First-principles data

| compound | symmetry | system | method | result | observed |
|---|---|---|---|---|---|
| Cs2SrSn4 | C2/m | - | HSE06 hybrid DFT | calculated Eg (direct) 1.29 eV | - |
| lithium silver antimonide Li3Ag2Sb | #189 | - | r2SCAN meta-GGA | volume per atom 17.8 Å3/atom | - |
| Zr2Te3Cl4 | #8 | - | r²SCAN+rVV10 | total magnetic moment per atom 0.00 Bohr magnetons per atom | - |
| LiBeCO3F | #9 | - | HSE06 hybrid DFT | calculated Eg (direct) 8.36 eV; density 2.05 g/cc; formation energy with respect to competing phases 42 meV per atom | - |
| ScAgP2Se6 | #163 | - | r²SCAN+rVV10 | density 4.71 g/cc; formation energy with respect to competing phases -55 meV per atom; atomization energy per atom 3.70 eV/atom | - |
| MnGeO4 | #14 | - | r²SCAN+U | calculated Eg (direct) 1.47 eV | - |
| SrAl2O4 | P21 | - | r2SCAN meta-GGA | formation energy from the elements -3.32 eV/atom | formation enthalpy -2338.9 kJ/mol, or -3.463 eV/atom (298 K) |
| Pd4Ca2GeSb | #31 | - | r2SCAN meta-GGA | formation energy from the elements -0.81 eV/atom | - |
| BeB2C4 | Cm | - | r2SCAN meta-GGA | density 2.30 g/cc; formation energy with respect to competing phases 99 meV per atom; atomization energy per atom 6.67 eV/atom | - |
| BaSO4 | #216 | - | r2SCAN meta-GGA | total magnetic moment per atom 0.00 Bohr magnetons per atom | - |
| CsSiF5 | Imm2 | - | HSE06 hybrid DFT | formation energy from the elements -3.29 eV/atom | - |
| thallium indium sulfide TlInS2 | #119 | - | HSEsol | total magnetic moment per atom 0.00 Bohr magnetons per atom | - |
| cesium uranium oxide Cs2U2O7 | #12 | - | r2SCAN meta-GGA | density 6.48 g/cc; atomization energy per atom 5.96 eV/atom | - |
| Ca3Cu3ZnGa | Cmc21 | - | DFT (PBE) | calculated bandgap 0.00 eV | - |
| Pb2SrTeO6 | #225 | - | r²SCANh | formation energy from the elements -1.55 eV/atom | - |
| SrB8O7N4 | #5 | - | r2SCAN meta-GGA | density 2.69 g/cc; formation energy with respect to competing phases 65 meV per atom; atomization energy per atom 6.70 eV/atom | - |
| NbCsB2O6 | #31 | - | r2SCAN meta-GGA | formation energy from the elements -2.71 eV/atom | - |
| Cd2MnO3 | P31m | - | r²SCAN+U | calculated Eg (direct) 0.14 eV | - |
| Ba2CuPdO4 | Pmma | - | r2SCAN meta-GGA | maximum magnetic moment on an individual atom 0.57 Bohr magnetons; saturation magnetization 0.00 T; E(lowest non-FM order) − E(FM) -5.3 meV per magnetic atom | - |
| KBi2FeO6 | R3 | - | HSE06 hybrid DFT | formation energy from the elements -1.19 eV/atom | - |
| Y7Ni2B4C7 | I4/mmm | - | r2SCAN meta-GGA | volume per atom 13.8 Å3/atom | - |
| silver rhenium oxide AgReO4 | #121 | - | HSE06 hybrid DFT | calculated Eg (direct) 3.25 eV | - |
| Na4Rh9Tl2Pb5 intermetallic | #191 | no spin | r2SCAN meta-GGA | formation energy from the elements -0.06 eV/atom | - |
| CrVO4-type TiPO4 | - | - | HSE06 hybrid DFT | formation energy from the elements -2.75 eV/atom | - |
| Li2AuP | Cmcm | - | r2SCAN meta-GGA | density 6.01 g/cc; atomization energy per atom 3.13 eV/atom; electronic DOS g(EF) 0.01 per eV per atom | - |
| yttrium bismuth aluminum selenide YBiAl3Se5 | #162 | - | r²SCAN+rVV10 | relative mass loss Δm/m0 for the first Se removal step 35.7 % | - |
| technetium chloride TcCl3 | #166 | - | r²SCAN+rVV10 | density 3.39 g/cc; formation energy with respect to competing phases -9 meV per atom; atomization energy per atom 3.63 eV/atom | - |
| scheelite-type TcNaO4 | - | - | r2SCAN meta-GGA | calculated bandgap 3.18 eV | - |
| Cs3SbS2F4 | #5 | - | r2SCAN meta-GGA | total magnetic moment per atom 0.00 Bohr magnetons per atom | - |
| SrNiZn | C2/m | - | r2SCAN meta-GGA | volume per atom 21.5 Å3/atom | - |
| rubidium sodium silver selenide Rb2NaAgSe2 | #187 | - | HSE06 hybrid DFT | calculated Eg (direct) 1.55 eV | - |
| Co5S6 | R-3 | - | r2SCAN meta-GGA | density 5.27 g/cc; atomization energy per atom 4.20 eV/atom; electronic DOS g(EF) 0.058 per eV per atom | - |